{"formula": "Ba7ZrTa16O48", "sg": "P1, #1", "xc": "PBEsol", "shear modulus of elasticity [GPa]": 31, "Young's modulus of elasticity [GPa]": 82}
{"formula": "CoMoC2O4N2H8", "sg": "P21/c", "xc": "HSE06", "theoretical Eg [eV]": 3.83}
{"formula": "Sc6Sb5Se", "sg": "C2/m, #12", "xc": "r2SCAN", "E_form [eV atom⁻¹]": -1.24}
{"formula": "Pt3Ge2(110) surface", "sg": "Cmcm, #63", "xc": "the study of adsorption in HSE06 (starting from r2SCAN's structures)", "adsorption energy E_ads of H at the HSE06 level [eV]": -0.33, "ΔE_ads(CO) at the HSE06 level [eV]": -0.92, "HSE06 adsorption energy of H relative to that of CO [eV]": 0.59}
{"formula": "Ti3AlN", "sg": "P4/mbm", "xc": "r2SCAN", "shear modulus of elasticity [GPa]": 63, "Young's modulus of elasticity [GPa]": 169}
{"formula": "Ca2Pd4Ga3(041) surface", "sg": "Cmce, #64", "xc": "r2SCAN", "specific surface energy [J/m²]": 1.10}
{"formula": "ScZr15Si16", "sg": "Cm, #8", "xc": "r2SCAN", "ρ [g/cm^3]": 5.47, "energy relative to competing phases [meV atom⁻¹]": 2, "cohesive energy of the solid [eV atom⁻¹]": 6.10, "electronic density of states at the Fermi level N(EF) [per eV per atom]": 0.26}
{"formula": "La4N3S(01-15) surface", "sg": "R-3m, #166", "xc": "r2SCAN", "specific surface energy [J/m²]": 0.85}